Within r2SCAN+rVV10, Mn at the Zn position in Cd2HgZnTe4 (P-42m) (1-in-4 replacement) is found to have a substitution energy of -0.10 eV.